DFT results

Q: What does DFT-r2SCAN give for orthorhombic TaTiW2 [Pmma] (superlattice with 2/2 periodicity)?
A: The volume per atom is 16.4 Å³ per atom.

Task: estimate the SevenNet-0 (machine-learned potential) result for CoNiCuAl3 [Pmmm] (1 + 1 superlattice).
Answer: volume per atom 12.3 Å³ per atom

Task: estimate the DFT-PBEsol result for orthorhombic Fe2InY2 [Cmmm].
Answer: volume per atom 20.0 Å³ per atom

Q: What does DFT-PBEsol give for cubic Ag2LaY [Fm-3m]?
A: The volume per atom is 24.8 Å³ per atom.

Q: What does DFT-r2SCAN give for orthorhombic CoGeMn?
A: The volume per atom is 13.0 Å³ per atom.

Task: estimate the DFT-PBEsol result for tetragonal Au2CoNi2 [I4mm].
Answer: volume per atom 13.1 Å³ per atom

Task: estimate the DFT-r2SCAN result for monoclinic Ge2SSeSn2Te2 [Pm] (superlattice with 1/1 periodicity).
Answer: volume per atom 27.6 Å³ per atom

Q: What does DFT-PBEsol give for orthorhombic IrPtW2 [Pmm2] (superlattice with 1/1 periodicity)?
A: The volume per atom is 14.9 Å³ per atom.

Q: What does DFT-PBEsol give for trigonal BiCaHZn [P3m1]?
A: The volume per atom is 20.0 Å³ per atom.

Q: What does DFT-PBEsol give for orthorhombic AlGaNi3Ta [Pmmm] (superlattice with 1/1 periodicity)?
A: The volume per atom is 12.5 Å³ per atom.

Task: estimate the TM result for tetragonal BLaNRh [P4/nmm].
Answer: volume per atom 13.9 Å³ per atom

Task: estimate the DFT-PBEsol result for ZnSiPSb [Cc].
Answer: volume per atom 22.4 Å³ per atom

Q: What does SevenNet-l3i5 (machine-learned potential) give for tetragonal Ge2La2Lu2O [I4/mmm]?
A: The volume per atom is 23.4 Å³ per atom.

Q: What does PET-OMat-S (machine-learned potential) give for orthorhombic CaCe3Se4 [Cmmm]?
A: The volume per atom is 26.5 Å³ per atom.

Q: What does DFT-r2SCAN give for orthorhombic CoRu2Sc3 [Cmmm]?
A: The volume per atom is 15.9 Å³ per atom.

Task: estimate the r²SCAN+SOC result for CrB-type YGe [Cmcm].
Answer: volume per atom 22.7 Å³ per atom

Q: What does DFT-PBEsol give for cubic InPd3 [Pm-3m]?
A: The volume per atom is 15.6 Å³ per atom.

Task: estimate the DFT-r2SCAN result for orthorhombic CCdHf2 [Cmcm].
Answer: volume per atom 17.0 Å³ per atom

Task: estimate the DFT-r2SCAN result for monoclinic Al4SSe3Te2 [Cm].
Answer: volume per atom 28.1 Å³ per atom

Task: estimate the DFT-r2SCAN result for orthorhombic Au3Mo2Pd3 [Pmmm] (superlattice with 1/1 periodicity).
Answer: volume per atom 15.9 Å³ per atom

Q: What does SevenNet-l3i5 (machine-learned potential) give for rhombohedral HgMnZn3Zr [R3m]?
A: The volume per atom is 17.3 Å³ per atom.

Q: What does EAM (force field) give for rhombohedral AgCu [R-3m]?
A: The volume per atom is 14.9 Å³ per atom.

Q: What does r²SCAN+D3(BJ) give for trigonal Bi2GaGe2InSe2 [P3m1] (superlattice with 2/2 periodicity)?
A: The volume per atom is 29.2 Å³ per atom.

Task: estimate the DFT-r2SCAN result for tetragonal GeNi2SiTi [I4mm] (superlattice with 1/1 periodicity).
Answer: volume per atom 13.3 Å³ per atom